DFT results

* WMoSi<sub>4</sub> in C2/m: MACE-MPA-0 (machine-learned potential) bulk modulus 278 GPa